Computed values

| formula | symmetry | functional | result |
|---|---|---|---|
| ordered TiSi0.625Ge0.375 | #10 | PBEsol | V/N 14.7 A^3/atom |
| double perovskite Rb2AgSbCl6 | - | GLLB-SC | calculated minimum vertical band gap 3.292 eV |